* AlRu3U2 in P63/mmc: DFT-r2SCAN DOS near EF (about ±0.4 eV) 1.494 states/eV per atom
* FeNi14Pt in Amm2: DFT-HSE06 DOS near EF (about ±0.4 eV) 0.279 states/eV per atom, degree of spin polarisation around EF -19.46 %, max. atomic spin moment ms 3.352 μB
* AuGeSb in P213, on the lattice of AuSnSb: BEEF-vdW DOS near EF (about ±0.4 eV) 0.563 states/eV per atom
* 4Hb-tantalum disulfide in P63/mmc, +1.5% biaxial strain parallel to (0001), zero out-of-plane strain: rev-vdW-DF2 DOS near EF (about ±0.4 eV) 0.546 states/eV per atom, strain-induced change in total energy 6.215 meV atom⁻¹, direction-averaged in-plane stress σip (positive for tension) 3.473 GPa